Simulation summary

IrPdGe2 (Pmn21)
functional: r2SCAN meta-GGA
B0: 169 GPa

Sn4RuP4 (P1)
functional: PET-OMat-S (machine-learned potential)
B0: 78 GPa

BeCu2Br4 (I-42m)
functional: PET-MAD-S 1.6 (machine-learned potential)
B0: 28 GPa

BaCaPt (P4/nmm)
functional: MACE-MPA-0 (machine-learned potential)
B0: 34 GPa